We ran harmonic transition-state theory on RPBE//rev-vdW-DF2 on the reaction C2H2* → 2 CH* on N-terminated ε-TaN(10-11) (remark: a much lower path may exist) and found that its log10 of the forward rate constant in s⁻¹ (200 °C) is -10.3, its log10 of the forward rate constant in s⁻¹ (300 °C) is -6.2, its log10 of the forward rate constant in s⁻¹ (400 °C) is -3.3, its log10 of the backward rate constant in s⁻¹ (300 °C, per site at unit coverages) is -11.6 and its log10 of the reaction probability per collision from the gas (300 °C) is 0.0. We ran harmonic transition-state theory on rev-vdW-DF2 on the reaction NH* + O* → OH* + N* on Ru(10-11) (remark: this method missed its lab check on barriers) and found that its log10 of the forward rate constant in s⁻¹ (200 °C, per site at unit coverages) is -1.0, its log10 of the forward rate constant in s⁻¹ (300 °C, per site at unit coverages) is 1.4, its log10 of the forward rate constant in s⁻¹ (400 °C, per site at unit coverages) is 3.1 and its log10 of the backward rate constant in s⁻¹ (300 °C, per site at unit coverages) is 5.6. We ran harmonic transition-state theory on rev-vdW-DF2 on the reaction H2* → 2 H* on Si-terminated CoSi2(111) precovered with 8.1 Cl per nm² (1.12 nm² cell) (remark: this method missed its lab check on clean surfaces' barriers; the surface itself rearranges; DFT didn't follow the whole path) and found that its log10 of the forward rate constant in s⁻¹ (200 °C) is -0.7, its log10 of the forward rate constant in s⁻¹ (300 °C) is 1.2, its log10 of the forward rate constant in s⁻¹ (400 °C) is 2.6, its log10 of the backward rate constant in s⁻¹ (300 °C, per site at unit coverages) is 1.3 and its log10 of the reaction probability per collision from the gas (300 °C, if the layer doesn't block it) is -10.5. We ran harmonic transition-state theory on rev-vdW-DF2 on the surface step H$_{2}$* + Cl* → HCl* + H* over Al/Sc-terminated Al$_{3}$Sc(111) (remark: this method missed its lab check on barriers) and found that its log10 of the forward rate constant in s⁻¹ (200 °C, per site at unit coverages) is -1.0, its log10 of the forward rate constant in s⁻¹ (300 °C, per site at unit coverages) is 1.3, its log10 of the forward rate constant in s⁻¹ (400 °C, per site at unit coverages) is 2.9 and its log10 of the backward rate constant in s⁻¹ (300 °C, per site at unit coverages) is 11.0. We ran harmonic transition-state theory on rev-vdW-DF2 on the reaction Cu(Cp)* + O* → Cu* + cyclo[CH(O)CHCHCHCH]* on Cu(111) (remark: this method missed its lab check on barriers; the saddle is only one stage's, and another may be higher; DFT didn't follow the whole path) and found that its log10 of the forward rate constant in s⁻¹ (200 °C, per site at unit coverages) is 1.9, its log10 of the forward rate constant in s⁻¹ (300 °C, per site at unit coverages) is 3.8, its log10 of the forward rate constant in s⁻¹ (400 °C, per site at unit coverages) is 5.1 and its log10 of the backward rate constant in s⁻¹ (300 °C, per site at unit coverages) is 11.4. When the elementary step *PH → *H + *P on the Si-terminated (110) surface of Mo$_{3}$Si is calculated with harmonic transition-state theory on r2SCAN+rVV10//rev-vdW-DF2 (remark: the same calculation in rev-vdW-DF2 missed its lab check on barriers), the log10 of the forward rate constant in s⁻¹ (200 °C) is 11.3, the log10 of the forward rate constant in s⁻¹ (300 °C) is 11.7, the log10 of the forward rate constant in s⁻¹ (400 °C) is 11.9 and the log10 of the backward rate constant in s⁻¹ (300 °C, per site at unit coverages) is 10.3. We ran harmonic transition-state theory on rev-vdW-DF2 on the reaction HCl* + O* → OH* + Cl* on Si-terminated C49-TiSi2(021) (axes a < c < b) (remark: this method missed its lab check on barriers) and found that its log10 of the forward rate constant in s⁻¹ (200 °C, per site at unit coverages) is 12.2, its log10 of the forward rate constant in s⁻¹ (300 °C, per site at unit coverages) is 12.1, its log10 of the forward rate constant in s⁻¹ (400 °C, per site at unit coverages) is 12.0 and its log10 of the backward rate constant in s⁻¹ (300 °C, per site at unit coverages) is 3.3. When cleavage of hydrogen from surface-bound H$_{2}$O, with OH and H both staying adsorbed, on NbSi$_{2}$(10$\bar{1}$2) terminated by silicon is calculated with harmonic transition-state theory on rev-vdW-DF2 (remark: this method missed its lab check on barriers; a lower path, on which other bonds change too, may exist), the log10 of the forward rate constant in s⁻¹ (200 °C) is 7.1, the log10 of the forward rate constant in s⁻¹ (300 °C) is 7.9, the log10 of the forward rate constant in s⁻¹ (400 °C) is 8.5, the log10 of the backward rate constant in s⁻¹ (300 °C, per site at unit coverages) is -2.3 and the log10 of the reaction probability per collision from the gas (300 °C) is -3.4. We ran harmonic transition-state theory on optB88-vdW//rev-vdW-DF2 on RhI$_{3}$* dissociation to RhI$_{2}$* + I* on Si-terminated RhSi(011), a MnP-type structure indexed with b < a < c (remark: the same calculation in rev-vdW-DF2 missed its lab check on barriers) and found that its log10 of the forward rate constant in s⁻¹ (200 °C) is 11.2, its log10 of the forward rate constant in s⁻¹ (300 °C) is 11.4, its log10 of the forward rate constant in s⁻¹ (400 °C) is 11.6, its log10 of the backward rate constant in s⁻¹ (300 °C, per site at unit coverages) is 7.4 and its log10 of the reaction probability per collision from the gas (300 °C) is 0.0. We ran harmonic transition-state theory on r2SCAN+rVV10//rev-vdW-DF2 on the conversion of acac* and O* into CH$_{3}$C(O)CHC(CH$_{2}$)O* and OH* over Ni(111) (acac: acetylacetonate) (remark: the same calculation in rev-vdW-DF2 missed its lab check on barriers; no saddle was found on the path) and found that its log10 of the forward rate constant in s⁻¹ (200 °C, per site at unit coverages) is 3.4, its log10 of the forward rate constant in s⁻¹ (300 °C, per site at unit coverages) is 5.2, its log10 of the forward rate constant in s⁻¹ (400 °C, per site at unit coverages) is 6.5 and its log10 of the backward rate constant in s⁻¹ (300 °C, per site at unit coverages) is 3.9. We ran harmonic transition-state theory on rev-vdW-DF2 on the reaction Ti(N(CH3)2)(NH3)* → Ti(NH3)* + N(CH3)2* on N/Ti-terminated TiN(100) (remark: this method missed its lab check on barriers; only an estimate, as no saddle converged) and found that its log10 of the forward rate constant in s⁻¹ (200 °C) is -0.1, its log10 of the forward rate constant in s⁻¹ (300 °C) is 2.4, its log10 of the forward rate constant in s⁻¹ (400 °C) is 4.1 and its log10 of the backward rate constant in s⁻¹ (300 °C, per site at unit coverages) is 13.1. When the reaction HF* → F* + H* on Si-terminated tetragonal MoSi2(112) precovered with 14.5 F per nm² (A = 1.24 nm²) is calculated with harmonic transition-state theory on r2SCAN+rVV10//rev-vdW-DF2 (remark: the same calculation in rev-vdW-DF2 missed its lab check on clean surfaces' barriers; the surface itself rearranges; an adsorbed state may be short-lived; the layer has a lower arrangement that the search missed; the layer rearranges into a higher form than its reference, and a lower one may exist; may include a further rebuilding of the surface), the log10 of the forward rate constant in s⁻¹ (200 °C) is 3.6, the log10 of the forward rate constant in s⁻¹ (300 °C) is 5.0 and the log10 of the forward rate constant in s⁻¹ (400 °C) is 6.0. When the reaction cyclo[CCCHCHCH]* → CCHCHCHC* on Sc/Si-terminated ScSi(010) (axes c < a < b) is calculated with harmonic transition-state theory on optB88-vdW//rev-vdW-DF2 (remark: the same calculation in rev-vdW-DF2 missed its lab check on barriers), the log10 of the forward rate constant in s⁻¹ (200 °C) is 3.2, the log10 of the forward rate constant in s⁻¹ (300 °C) is 4.9, the log10 of the forward rate constant in s⁻¹ (400 °C) is 6.2 and the log10 of the backward rate constant in s⁻¹ (300 °C) is 8.9. We ran harmonic transition-state theory on rev-vdW-DF2 on bond scission in adsorbed C$_{2}$H$_{2}$ to give 2 CH* on the Al/Ni-terminated surface of NiAl(110) (remark: this method missed its lab check on barriers) and found that its log10 of the forward rate constant in s⁻¹ (200 °C) is -2.1, its log10 of the forward rate constant in s⁻¹ (300 °C) is 0.6, its log10 of the forward rate constant in s⁻¹ (400 °C) is 2.5, its log10 of the backward rate constant in s⁻¹ (300 °C, per site at unit coverages) is 4.4 and its log10 of the reaction probability per collision from the gas (300 °C) is 0.0. When the elementary step SiCl* + H* → HCl* + Si* on NiSi$_{2}$(111) with Si termination is calculated with harmonic transition-state theory on RPBE//rev-vdW-DF2, the log10 of the forward rate constant in s⁻¹ (200 °C, per site at unit coverages) is 0.3, the log10 of the forward rate constant in s⁻¹ (300 °C, per site at unit coverages) is 2.5, the log10 of the forward rate constant in s⁻¹ (400 °C, per site at unit coverages) is 4.1 and the log10 of the backward rate constant in s⁻¹ (300 °C, per site at unit coverages) is 7.3. We ran harmonic transition-state theory on optB88-vdW//rev-vdW-DF2 on cleavage of hydrogen from surface-bound CH$_{3}$CHCHC, with CH$_{2}$CHCHC and H both staying adsorbed, on Al$_{3}$Ti(110) terminated by aluminum (remark: the same calculation in rev-vdW-DF2 missed its lab check on barriers) and found that its log10 of the forward rate constant in s⁻¹ (200 °C) is 1.1, its log10 of the forward rate constant in s⁻¹ (300 °C) is 3.1, its log10 of the forward rate constant in s⁻¹ (400 °C) is 4.5 and its log10 of the backward rate constant in s⁻¹ (300 °C, per site at unit coverages) is 5.5. When the reaction cyclo[CH2CH2CH2CH2CH]* → cyclo[CH2CH2CH2CHCH]* + H* on Ni/Si-terminated NiSi(010) (axes b < a < c) is calculated with harmonic transition-state theory on rev-vdW-DF2 (remark: this method missed its lab check on barriers), the log10 of the forward rate constant in s⁻¹ (200 °C) is 3.2, the log10 of the forward rate constant in s⁻¹ (300 °C) is 4.9, the log10 of the forward rate constant in s⁻¹ (400 °C) is 6.1 and the log10 of the backward rate constant in s⁻¹ (300 °C, per site at unit coverages) is 0.6. We ran harmonic transition-state theory on RPBE//rev-vdW-DF2 on NH$_{3}$* → NH$_{2}$* + H* on Mo(110) precovered with 7.1 NH/nm² (A = 1.12 nm²) (remark: the layer rearranges into a lower form than its reference; the layer has a lower arrangement that the search missed; counts from the reactant's rearranged layer; the search may have missed a lower arrangement of the layer) and found that its log10 of the forward rate constant in s⁻¹ (200 °C) is 6.1, its log10 of the forward rate constant in s⁻¹ (300 °C) is 7.2 and its log10 of the forward rate constant in s⁻¹ (400 °C) is 8.0. We ran harmonic transition-state theory on r2SCAN+rVV10//rev-vdW-DF2 on the reaction Al(N(CH3)2)I2* → AlI2* + N(CH3)2* on Al-terminated θ-CuAl2(001) (remark: the same calculation in rev-vdW-DF2 missed its lab check on barriers) and found that its log10 of the forward rate constant in s⁻¹ (200 °C) is 1.9, its log10 of the forward rate constant in s⁻¹ (300 °C) is 4.0, its log10 of the forward rate constant in s⁻¹ (400 °C) is 5.4, its log10 of the backward rate constant in s⁻¹ (300 °C, per site at unit coverages) is 5.2 and its log10 of the reaction probability per collision from the gas (300 °C) is 0.0. We ran harmonic transition-state theory on RPBE//rev-vdW-DF2 on MoO(OH)* → Mo(OH)* + O* on the Mo/N-terminated β-Mo$_{2}$N(001) surface and found that its log10 of the forward rate constant in s⁻¹ (200 °C) is -2.5, its log10 of the forward rate constant in s⁻¹ (300 °C) is 0.4, its log10 of the forward rate constant in s⁻¹ (400 °C) is 2.5 and its log10 of the backward rate constant in s⁻¹ (300 °C, per site at unit coverages) is 10.2. We ran harmonic transition-state theory on rev-vdW-DF2 on the reaction Al(C2H5)2Br* → Al(C2H5)2* + Br* on Al-terminated γ-TiAl(110) (remark: this method missed its lab check on barriers; a reactant or product has no intact minimum; further bonds break past the saddle) and found that its log10 of the forward rate constant in s⁻¹ (200 °C) is 11.3, its log10 of the forward rate constant in s⁻¹ (300 °C) is 11.6, its log10 of the forward rate constant in s⁻¹ (400 °C) is 11.7 and its log10 of the reaction probability per collision from the gas (300 °C) is 0.0. When the H-transfer step from adsorbed Rh(CH$_{2}$CHCH$_{2}$)$_{2}$ to the Rh(211) surface, Rh(CH$_{2}$CHCH$_{2}$)$_{2}$* → Rh(CH$_{2}$CHCH$_{2}$)(CH$_{2}$CHCH)* + H* is calculated with harmonic transition-state theory on RPBE//rev-vdW-DF2, the log10 of the forward rate constant in s⁻¹ (200 °C) is 8.6, the log10 of the forward rate constant in s⁻¹ (300 °C) is 9.4, the log10 of the forward rate constant in s⁻¹ (400 °C) is 10.1 and the log10 of the backward rate constant in s⁻¹ (300 °C, per site at unit coverages) is 6.9. We ran harmonic transition-state theory on rev-vdW-DF2 on the surface reaction Ir(PF$_{3}$)_ad → Ir_ad + PF$_{3}$_ad on IrSi(011) (Si-terminated, b < a < c axis convention) (remark: this method missed its lab check on barriers) and found that its log10 of the forward rate constant in s⁻¹ (200 °C) is -6.7, its log10 of the forward rate constant in s⁻¹ (300 °C) is -3.4, its log10 of the forward rate constant in s⁻¹ (400 °C) is -1.0 and its log10 of the backward rate constant in s⁻¹ (300 °C, per site at unit coverages) is 4.6. When the surface reaction H$_{2}$O* → OH* + H* on the Ni-terminated δ-Ni$_{2}$Si(100) surface (axes b < a < c) is calculated with harmonic transition-state theory on rev-vdW-DF2 (remark: this method missed its lab check on barriers), the log10 of the forward rate constant in s⁻¹ (200 °C) is 3.1, the log10 of the forward rate constant in s⁻¹ (300 °C) is 4.7, the log10 of the forward rate constant in s⁻¹ (400 °C) is 5.8, the log10 of the backward rate constant in s⁻¹ (300 °C, per site at unit coverages) is 2.6 and the log10 of the reaction probability per collision from the gas (300 °C) is -4.9. We ran harmonic transition-state theory on RPBE//rev-vdW-DF2 on the reaction CH3CH2CH3* → CH3CH2CH2* + H* on Ru/Si-terminated CsCl-type RuSi(110) (remark: the reactant is unbound in this method, so this means little) and found that its log10 of the forward rate constant in s⁻¹ (200 °C) is -1.8, its log10 of the forward rate constant in s⁻¹ (300 °C) is 0.5 and its log10 of the forward rate constant in s⁻¹ (400 °C) is 2.2. When the PtSi(011) surface step from SiH$_{4}$* + F* to SiH$_{3}$* + HF* (terminating layer Si, crystal axes b < a < c) is calculated with harmonic transition-state theory on rev-vdW-DF2 (remark: this method missed its lab check on barriers), the log10 of the forward rate constant in s⁻¹ (200 °C, per site at unit coverages) is -6.9, the log10 of the forward rate constant in s⁻¹ (300 °C, per site at unit coverages) is -3.6, the log10 of the forward rate constant in s⁻¹ (400 °C, per site at unit coverages) is -1.3 and the log10 of the backward rate constant in s⁻¹ (300 °C, per site at unit coverages) is 4.2. We ran harmonic transition-state theory on r2SCAN+rVV10//rev-vdW-DF2 on the reaction Ir(CH2CHCH2)2* + O* → Ir(CH2CHCH2)(CH2CCH2)* + OH* on Ir(211) (remark: the same calculation in rev-vdW-DF2 missed its lab check on barriers) and found that its log10 of the forward rate constant in s⁻¹ (200 °C, per site at unit coverages) is -5.6, its log10 of the forward rate constant in s⁻¹ (300 °C, per site at unit coverages) is -2.6, its log10 of the forward rate constant in s⁻¹ (400 °C, per site at unit coverages) is -0.4 and its log10 of the backward rate constant in s⁻¹ (300 °C, per site at unit coverages) is -4.5.